Task: estimate the vdW-DF3-opt1 result for SrPdCd (space group P-6m2).
Answer: average DOS within approximately ±0.2 eV of the Fermi level 0.450 states/eV per atom

Q: What does HISS+SOC give for W$_3$Cr$_5$ (space group P4/mmm)?
A: The average DOS within approximately ±0.2 eV of the Fermi level is 0.295 states/eV per atom.

Q: What does r2SCAN meta-GGA give for Cu$_3$Ir$_4$Ga$_2$ (space group P-3m1)?
A: The average DOS within approximately ±0.2 eV of the Fermi level is 0.707 states/eV per atom.

Task: estimate the DFT (PBEsol) result for Nb$_4$AlGeC$_2$ (space group P-6m2).
Answer: average DOS within approximately ±0.2 eV of the Fermi level 0.374 states/eV per atom, Voigt–Reuss–Hill shear modulus 108.5 GPa, isotropic Young's modulus in the Voigt–Reuss–Hill (VRH) scheme 274.0 GPa, elastic constant C$_{11}$ 306.9 GPa, elastic constant C$_{12}$ 115.7 GPa and elastic constant C$_{13}$ 151.6 GPa

Q: What does mBEEF give for Y3PdCu2 (space group P4/mmm)?
A: The average DOS within approximately ±0.2 eV of the Fermi level is 0.727 states/eV per atom.

Q: What does HSE06 hybrid DFT give for LuAlSi$_2$ (space group P-3m1) (remark: doubtful)?
A: The average DOS within approximately ±0.2 eV of the Fermi level is 0.252 states/eV per atom.

Task: estimate the r²SCAN+SOC result for Nb$_4$N$_5$ (space group I4/m) (+1.5% [100] uniaxial strain, lateral dimensions fixed).
Answer: average DOS within approximately ±0.2 eV of the Fermi level 0.216 states/eV per atom

Q: What does DFT-LDA give for LiCu$_3$ (space group Pm-3m)?
A: The average DOS within approximately ±0.2 eV of the Fermi level is 0.331 states/eV per atom.

Task: estimate the r²SCAN+D4 result for Ag5Cu3 (space group P4/mmm) (+1.5% uniaxial strain along [110], other dimensions held).
Answer: average DOS within approximately ±0.2 eV of the Fermi level 0.266 states/eV per atom, elastic strain energy 1.581 meV per atom and σ (uniaxial, tension positive) 2.321 GPa

Task: estimate the r2SCAN meta-GGA result for TiRhNiCu (space group Pmmm) (on the lattice of HfRhNiCu).
Answer: average DOS within approximately ±0.2 eV of the Fermi level 0.369 states/eV per atom, average v$_F$ 2.463 10⁵ m/s and maximum atom-resolved spin moment 0.000 μ_B

Task: estimate the LDA (VWN) result for zincblende nickel mononitride.
Answer: average DOS within approximately ±0.2 eV of the Fermi level 0.895 states/eV per atom and average v$_F$ 4.881 10⁵ m/s

Task: estimate the MS2 result for Mg5Y3 (space group I4/mmm).
Answer: average DOS within approximately ±0.2 eV of the Fermi level 0.731 states/eV per atom

Task: estimate the HSE06 hybrid DFT result for YTiGe (space group P4/nmm).
Answer: average DOS within approximately ±0.2 eV of the Fermi level 0.726 states/eV per atom

Q: What does r²SCAN+SOC give for trigonal barium disilicide (space group P-3m1)?
A: The average DOS within approximately ±0.2 eV of the Fermi level is 0.277 states/eV per atom and the average v$_F$ is 5.688 10⁵ m/s.

Task: estimate the optB88-vdW result for Ti4GaSn (space group P-6m2).
Answer: average DOS within approximately ±0.2 eV of the Fermi level 1.061 states/eV per atom

Task: estimate the HSE06 hybrid DFT result for V$_3$N (space group P6$_3$22).
Answer: average DOS within approximately ±0.2 eV of the Fermi level 0.656 states/eV per atom